Simulation summary

Crystal, System, Theory, Remark, Quadrupole coupling C_Q of ¹¹⁵In [MHz]
underdense amorphous InGaZnO₄ of density 5.53 g/cm³, "In atom (bonded to 4 O; to 5 O without the defect; 2.19 Å from the defect) at an O vacancy (charge 0; the missing O was bonded to 1 In, 1 Ga and 2 Zn; nearest metals Ga at 1.6 Å, Zn at 1.8 Å, In at 2.2 Å, Zn at 2.6 Å and Ga at 3.5 Å)", LAK on r²SCAN geometries, "such values missed their lab check, which had only other elements; a learned potential made the glass", -170